## magnesium manganese iridium oxide Mg₂MnIrO₆ (No. 146)
r²SCAN+U results
plasma frequency: 1.36 eV
rms electron group velocity at E_F: 1.52 ×10⁵ m/s
ρ_0 × λ: 47.6 ×10⁻¹⁶ Ω m²
lowest plasma frequency ω_p: 1.07 eV
highest plasma frequency ω_p in any direction: 1.79 eV
best-axis ρλ: 31.9 ×10⁻¹⁶ Ω m²

## intermetallic Ni₃AuGa₂ (No. 123)
r²SCAN results
plasma frequency: 5.76 eV
rms electron group velocity at E_F: 5.78 ×10⁵ m/s
ρ_0 × λ: 8.84 ×10⁻¹⁶ Ω m²
lowest plasma frequency ω_p: 5.30 eV
highest plasma frequency ω_p in any direction: 5.98 eV
best-axis ρλ: 8.12 ×10⁻¹⁶ Ω m²

## HfCo₂SiB (No. 107)
r²SCAN results
plasma frequency: 4.50 eV
rms electron group velocity at E_F: 4.33 ×10⁵ m/s
ρ_0 × λ: 12.3 ×10⁻¹⁶ Ω m²
lowest plasma frequency ω_p: 3.76 eV
highest plasma frequency ω_p in any direction: 5.71 eV
best-axis ρλ: 8.65 ×10⁻¹⁶ Ω m²

## La2CoC (Immm)
r²SCAN+rVV10 results
plasma frequency: 3.08 eV
rms electron group velocity at E_F: 3.33 ×10⁵ m/s
ρ_0 × λ: 19.2 ×10⁻¹⁶ Ω m²
lowest plasma frequency ω_p: 0.87 eV
highest plasma frequency ω_p in any direction: 4.53 eV
best-axis ρλ: 9.73 ×10⁻¹⁶ Ω m²